Computed values

orthorhombic Cr2WPt (space group No. 40)
functional: PBEsol
mean distance from W to its 14 nearest neighbours: 2.771 Å